Calculated properties

[r²SCAN+D3(BJ)-ATM] MgScZrIr [F-43m], (110)-oriented surface, film thickness 4.7 Å: E_vac − EF = 3.78 eV
[SOGGA11] Sr2CuAsO [P21/m]: volume per atom = 22.9 Å3/atom
[DFT-HSE06] ordered Cd0.75Hg0.25S0.5Se0.5 [R3m], substitutional In on the Hg site, 1 out of 4 (remark: doubtful): energy of substitution = -0.31 eV
[OFR2] CaLaIr4P4 [P4/mmm]: density of states N(E) averaged over approximately EF ± 0.4 eV = 0.502 states/eV per atom
[DFT-r2SCAN] Sc4SbTeSeS [P2/m]: average distance between Se and its 6 nearest neighbours = 2.761 Å, average distance between S and its 6 nearest neighbours = 2.606 Å
[HSE03] RbBaHgBi [F-43m]: calculated direct gap Eg,dir = 1.273 eV, directionally averaged hole effective mass (harmonic mean) = 0.402 m0
[MACE-MPA-0 (machine-learned potential)] Mg3Hf2TiPd6 [Cmmm]: heat of formation = -0.69 eV atom⁻¹
[BEEF-vdW] HfGa3 [Fmmm]: reflectance at 589 nm = 63.48 %, refractive index at 589 nm = 5.260, 589 nm extinction coefficient = 4.292, refractive index at 193 nm = 0.856, 193 nm extinction coefficient = 2.723